Calculated properties

compound	symmetry	system	experiment	method	remark	result
intermetallic Pd5Cu2(100)	C2/m, No. 12	10.9 Å film	-	WC	-	calculated band gap 0.00 eV
2H-tin disulfide	P-3m1, No. 164	ultrathin sheet, 1 layer	bulk SnS2 (CdI2 type, P-3m1): smallest direct gap 2.88 eV (single crystal, forbidden direct transitions, optical absorption)	revPBE+D3(BJ)	-	calculated smallest direct gap 1.855 eV
Ni2GeSi(100)	P2_1, No. 4	9.1 Å film	-	r2SCAN meta-GGA	-	calculated band gap 0.00 eV
3R-tantalum disulfide	R3m, No. 160	ultrathin sheet, 1 layer	-	DFT-LDA	-	density of states within about 0.2 eV of the Fermi level 0.752 states/eV per atom
Heusler FeCo2Ge(110)	Fm-3m, No. 225	6.1 Å film	-	GGA-PBE	-	magnetic moment 1.33 μB per atom
rutile MoO2	P42/mnm	(001) surface, 8.0 Å film	-	GGA-PBE	-	surface energy 1.24 J/m²
L12 Cu3Au	-	neutral vacant Au site, 32-atom cell, Au-rich	-	r2SCAN meta-GGA	doubtful	formation energy 1.57 eV
barium aluminum tantalate (Ba2AlTaO6)	Fm-3m, No. 225	neutral vacant Ba site, 40-atom cell, from the pure elements	-	MACE-MPA-0+D3(BJ) (machine-learned potential)	-	formation energy 8.04 eV